[r²SCAN] 2H-AlCuO2 (P63/mmc): formation energy = -2.29 eV per atom
[GGA-PBEsol] ordered KAu2As0.5P0.5 (C2), (3,3) superlattice: formation energy = -0.27 eV per atom
[r²SCAN] MoTi8V (P4/m), (1,1) superlattice: average volume per atom = 16.7 A^3/atom
[GGA-PBEsol] PdZnO2 (R-3m): formation energy = -0.81 eV per atom